Calculations on the magnesium palladium platinum silicide Mg4PdPtSi2 (P-6m2) with r2SCAN yield a mean Bader charge (Mg) of 1.56 e, a mean Bader charge (Pd) of -2.48 e, a mean Bader charge (Pt) of -3.11 e and a mean Bader charge (Si) of -0.32 e.
With r²SCAN+rVV10, we obtain for Tl3CrS3 (P21/m) a mean Bader charge (Tl) of 0.51 e, a mean Bader charge (Cr) of 1.41 e and a mean Bader charge (S) of -0.99 e.
With r2SCAN, we obtain for GdYS3 (Pnma) a mean Bader charge (Gd) of 1.94 e, a mean Bader charge (Y) of 2.02 e and a mean Bader charge (S) of -1.32 e.
With r2SCAN, we obtain for Mg3PdIn intermetallic (C2/m) a mean Bader charge (Mg) of 1.45 e, a mean Bader charge (Pd) of -2.59 e and a mean Bader charge (In) of -1.76 e.
With r²SCAN+rVV10, we obtain for C24H42Br2N2S2Si2 (P-1) a mean Bader charge (N) of -1.24 e, a mean Bader charge (H) of 0.00 e, a mean Bader charge (Si) of 2.87 e, a mean Bader charge (C) of -0.16 e, a mean Bader charge (S) of 0.26 e and a mean Bader charge (Br) of -0.02 e.
Calculations on C12H4F6 (C2/c) with r²SCAN+rVV10 yield a mean Bader charge (C) of 0.30 e, a mean Bader charge (H) of 0.13 e and a mean Bader charge (F) of -0.68 e.
Calculations on the calcium tin selenide CaSn2Se4 (Cmcm) with r²SCAN+rVV10 yield a mean Bader charge (Ca) of 1.52 e, a mean Bader charge (Sn) of 1.16 e and a mean Bader charge (Se) of -0.96 e.
With r2SCAN, we obtain for Fr3IO5 (Cmcm) a mean Bader charge (Fr) of 0.89 e, a mean Bader charge (I) of 3.40 e and a mean Bader charge (O) of -1.21 e.
Calculations on BaAu2Zn3 (C2/m) with r2SCAN yield a mean Bader charge (Ba) of 1.31 e, a mean Bader charge (Au) of -1.04 e and a mean Bader charge (Zn) of 0.26 e.
Calculations on Y8SnBi5 (I-4) with r²SCAN+rVV10 yield a mean Bader charge (Y) of 1.46 e, a mean Bader charge (Sn) of -2.20 e and a mean Bader charge (Bi) of -1.89 e.
With r2SCAN, we obtain for NiAuSn2 intermetallic (Pmmn) a mean Bader charge (Ni) of -0.36 e, a mean Bader charge (Au) of -0.71 e and a mean Bader charge (Sn) of 0.53 e.
With r2SCAN, we obtain for La2Ru intermetallic (P4_2/mnm) a mean Bader charge (La) of 0.99 e and a mean Bader charge (Ru) of -1.97 e.
Calculations on the lead europium iodide Pb3EuI8 (R-3m) with r²SCAN+rVV10 yield a mean Bader charge (Pb) of 1.00 e, a mean Bader charge (Eu) of 1.46 e and a mean Bader charge (I) of -0.56 e.
Calculations on C6H21BN3P (Cc) with r²SCAN+rVV10 yield a mean Bader charge (C) of 0.33 e, a mean Bader charge (H) of -0.06 e, a mean Bader charge (B) of 1.72 e, a mean Bader charge (P) of 2.22 e and a mean Bader charge (N) of -1.55 e.
With r2SCAN, we obtain for Sc8CS3 (R-3m) a mean Bader charge (Sc) of 1.13 e, a mean Bader charge (C) of -3.56 e and a mean Bader charge (S) of -1.83 e.
Calculations on the zirconium vanadium zinc nitride Zr2VZnN (P4/mmm) with r2SCAN yield a mean Bader charge (Zr) of 1.37 e, a mean Bader charge (V) of 0.62 e, a mean Bader charge (Zn) of -1.31 e and a mean Bader charge (N) of -2.05 e.
With r2SCAN, we obtain for Pr2NiGa12 intermetallic (P4/nbm) a mean Bader charge (Pr) of 1.43 e, a mean Bader charge (Ni) of -0.57 e and a mean Bader charge (Ga) of -0.19 e.
Calculations on CoPd6Cu3 intermetallic (P2_1/m) with r2SCAN yield a mean Bader charge (Co) of 0.54 e, a mean Bader charge (Pd) of -0.22 e and a mean Bader charge (Cu) of 0.25 e.
With r²SCAN+rVV10, we obtain for the potassium sodium indium chloride K2NaInCl6 (P2_1/c) a mean Bader charge (K) of 0.87 e, a mean Bader charge (Na) of 0.88 e, a mean Bader charge (In) of 1.76 e and a mean Bader charge (Cl) of -0.73 e.
Calculations on Sr5Pt2In (I4/mcm) with r2SCAN yield a mean Bader charge (Sr) of 1.24 e, a mean Bader charge (Pt) of -1.85 e and a mean Bader charge (In) of -2.48 e.
With r2SCAN, we obtain for ScCu4Ga intermetallic (F-43m) a mean Bader charge (Sc) of 1.59 e, a mean Bader charge (Cu) of -0.35 e and a mean Bader charge (Ga) of -0.21 e.
With r2SCAN, we obtain for the zirconium copper silicide ZrCuSi (P4/nmm) a mean Bader charge (Zr) of 1.40 e, a mean Bader charge (Cu) of -0.30 e and a mean Bader charge (Si) of -1.10 e.
With r2SCAN, we obtain for the thallium protactinium fluoride Tl3PaF8 (Pm-3m) a mean Bader charge (Tl) of 0.91 e, a mean Bader charge (Pa) of 3.27 e and a mean Bader charge (F) of -0.75 e.
Calculations on Sc2Nb4Zn3C3 (C2/c) with r2SCAN yield a mean Bader charge (Sc) of 1.62 e, a mean Bader charge (Nb) of 1.20 e, a mean Bader charge (Zn) of -0.75 e and a mean Bader charge (C) of -1.93 e.
Calculations on U4CoGa12 intermetallic (Im-3m) with r2SCAN yield a mean Bader charge (U) of 1.24 e, a mean Bader charge (Co) of -0.45 e and a mean Bader charge (Ga) of -0.37 e.
Calculations on the rubidium beryllium chromium telluride RbBeCrTe3 (Cmcm) with r²SCAN+rVV10 yield a mean Bader charge (Rb) of 0.79 e, a mean Bader charge (Be) of 1.54 e, a mean Bader charge (Cr) of 1.05 e and a mean Bader charge (Te) of -1.13 e.
With r2SCAN, we obtain for the calcium rhodium silicide CaRh6Si4 (P-6m2) a mean Bader charge (Ca) of 1.40 e, a mean Bader charge (Rh) of -0.71 e and a mean Bader charge (Si) of 0.71 e.
Calculations on Y4GeSe2S (P2/m) with r2SCAN yield a mean Bader charge (Y) of 1.74 e, a mean Bader charge (Ge) of -2.19 e, a mean Bader charge (Se) of -1.55 e and a mean Bader charge (S) of -1.68 e.
Calculations on LiTl2MgCl5 (Cmc21) with r²SCAN+rVV10 yield a mean Bader charge (Li) of 0.90 e, a mean Bader charge (Tl) of 0.75 e, a mean Bader charge (Mg) of 1.74 e and a mean Bader charge (Cl) of -0.83 e.
Calculations on CaTa2Ir2 intermetallic (I4/mmm) with r2SCAN yield a mean Bader charge (Ca) of 1.42 e, a mean Bader charge (Ta) of 1.27 e and a mean Bader charge (Ir) of -1.98 e.
Calculations on Fe5Co6Rh intermetallic (Cmmm) with r2SCAN yield a mean Bader charge (Fe) of 0.30 e, a mean Bader charge (Co) of -0.14 e and a mean Bader charge (Rh) of -0.65 e.
With r2SCAN, we obtain for IrLaPO (P4/nmm) a mean Bader charge (La) of 2.00 e, a mean Bader charge (Ir) of -0.39 e, a mean Bader charge (P) of -0.27 e and a mean Bader charge (O) of -1.34 e.